Computed values

With rev-vdW-DF2 with spin-orbit coupling, we obtain for a 5-layer stack of WSe2 in AbA BcB CaC AcA CaC stacking (stacking notation starts at the bottom, capitals mark anions) (remark: not checked against measurements) an average electrostatic potential at the atoms of layer 2 relative to those of layer 1 (layers numbered from the bottom) of -42.3 mV, an average electrostatic potential at the atoms of layer 3 relative to those of layer 2 (layers numbered from the bottom) of -52.3 mV, an average electrostatic potential at the atoms of layer 4 relative to those of layer 3 (layers numbered from the bottom) of -1.5 mV and an average electrostatic potential at the atoms of layer 5 relative to those of layer 4 (layers numbered from the bottom) of -9.3 mV.

With optB86b-vdW, we obtain for a 5-layer stack of WS2 in AbA BcB CbC AcA CaC stacking (stacking notation starts at the bottom, capitals mark anions) (remark: not checked against measurements) an average electrostatic potential at the atoms of layer 2 relative to those of layer 1 (layers numbered from the bottom) of -49.8 mV, an average electrostatic potential at the atoms of layer 3 relative to those of layer 2 (layers numbered from the bottom) of 0.1 mV, an average electrostatic potential at the atoms of layer 4 relative to those of layer 3 (layers numbered from the bottom) of 57.0 mV and an average electrostatic potential at the atoms of layer 5 relative to those of layer 4 (layers numbered from the bottom) of -7.4 mV.